Calculated properties

crystal & system & theory & remark & net Hf growth per cycle (300 °C) [atoms/nm²] & net Si growth per cycle (300 °C) [atoms/nm²] \\
\hline
HfSi by thermal ALD from Hf(N(CH3)2)4 (first pulse) and SiH4 (second pulse) on the Si-terminated HfSi(210) surface (axes b < c < a) & doses: 10 Pa for 2 s then 100 Pa for 10 s, with 5 s purges & a mean-field microkinetic model on r²SCAN+rVV10//rev-vdW-DF2 (worse than guessing on published processes) & this model missed its lab check; growth from the precursor alone may be false; the model has no sink for the precursor's carbon, so any that stays limits growth; saturation is unsure, as dense layers rebuild the surface; no growth of HfSi, with solid C favoured; that may be false, as this functional puts deposition too far uphill & 0.069 & 0.14 \\